First-principles data

amorphous InGaZnO_x (In/Ga/Zn molar ratio 1/3/2), O atom (bonded to 2 Ga and 1 Zn; 3.17 Å from the defect) at an O vacancy holding one H (charge +1; as H on metal; the missing O was bonded to 2 Ga and 1 Zn; nearest metals Ga at 1.9 Å, Zn at 1.9 Å, Ga at 2.4 Å, Ga at 3.7 Å and Zn at 3.9 Å); HSE06 on r²SCAN geometries (remark: such values missed their lab check; a learned potential made the glass); C_Q(¹⁷O): 4.97 MHz